Nd2AuP3 [Pnma] was studied in r²SCAN, where its EFG Vzz (Au) equals 33.9 ×10²¹ V/m², its η of the EFG at Au equals 0.32, its magnitude of the Au quadrupole coupling constant equals 449 MHz and its max. NQR freq. (Au) equals 228 MHz.